At the LAK on r²SCAN geometries level, a Zn atom (bonded to 5 O at 1.92 to 2.38 Å) in In-Ga-Zn oxide (amorphous, 4:2:3 metal atomic ratio) (defect-free, quenched sample 6) (remark: such values missed their lab check; a learned potential made the glass) shows a ⁶⁷Zn quadrupole coupling C_Q (eQV_zz/h) of -13.6 MHz.

According to r²SCAN+rVV10, the reaction O-H* + Hf(NEtMe)4 → O-Hf(NEtMe)3* + HNEtMe (first ligand exchange) on Si(100) (2×1) dimer surface, one OH and one H per dimer, OH on the same-side atom of successive dimers (1.18 nm² cell) (remark: this method missed its lab check on barriers; no saddle was found; the barrier from the intact adsorbed state is unknown) has an activation barrier from the start of the path of 0.00 eV and a ΔE‡_overall, largest rise from any state to a subsequent one, desorption step included of 0.74 eV.

According to DFT (r2SCAN), a defect pair of oxygen-site nitrogen and a vacancy on the oxygen sublattice (NO–VO) in indium gallium zinc oxide (#10) (with its cations ordered, on the O site with 2 Ga + 2 Zn neighbours at a mean 1.99 Å and the O site with 2 Ga + 2 Zn neighbours at a mean 2.03 Å, net spin 1 μB at charge 0 and 0 μB at charge -1) (remark: one charge is never the lowest (negative U); one charge would lose its carrier to a band; from an extrapolated curve; such barriers missed their lab check, and real ones can be far lower) has a Marcus barrier for electron capture in charge state 0 of 0.24 eV, a classical h⁺ capture barrier (CCD curve crossing, q_initial = -1) of 0.30 eV and a nonradiative hole capture barrier in the Marcus approximation, charge state -1 before capture of 0.28 eV.

According to CCSD(T)//PBE0-D3(BJ), the gas-phase reaction IrHBr2 → IrBr + HBr (remark: not checked against measurements; spin-orbit coupling is treated only roughly; the program warned about an electronic state) has a ΔH(298 K) of reaction of 216.7 kJ/mol.